{"formula": "BaO₂ (barium dioxide)", "sg": "C2/m, no. 12", "xc": "DFT-HSE06", "calculated band gap [eV]": 3.82}